Q: What does r²SCAN give for a cubic copper(110) slab [Fm$\bar{3}$m] (16.4 Å thick slab, relaxed (1×1) surface, cleaved between atomic layers 1.26 Å apart, Cu atom 1.14 Å below the topmost atom)?
A: The outward displacement from the bulk site is 0.03 Å, the lateral displacement from the bulk site is 0.00 Å, the Bader charge is -0.02 e and the shortest Cu-Cu distance is 2.465 Å.